DFT results

Compound, Space group, Method, Mean atomic volume [A^3/atom]
Ca8Mg2Al, Imm2, DFT-r2SCAN, 35.7
FeY2, I4/mmm, r²SCAN+rVV10, 25.1
MnCe2Na3Se6, C2/m, r²SCAN+rVV10, 25.2
CuRb4Sb2Cl12, C2/m, r²SCAN+rVV10, 28.0
C7H13CoN12, P-1, r²SCAN+rVV10, 9.2
YCsP2S7, P2_1/c, r²SCAN+rVV10, 25.5
GaZn3Mg3, C2/m, DFT-r2SCAN, 17.6
Sr5Ba2B4S13, C2/c, DFT-r2SCAN, 23.9
BaTlInAs2, C2/m, r²SCAN+rVV10, 30.2
Mg2LaGe2, P4/mmm, DFT-r2SCAN, 22.4
TaNb4Ga3, I4/mcm, DFT-r2SCAN, 16.8
Ag5YTe4, Immm, r²SCAN+rVV10, 27.3
InAuPd3Sr, P-6m2, DFT-r2SCAN, 20.4
NbZr2Sc, P4/mmm, DFT-r2SCAN, 22.2
Ga4CaSr2, Immm, DFT-r2SCAN, 27.6
RaVSi2O7, I4/mmm, r²SCAN+U, 13.3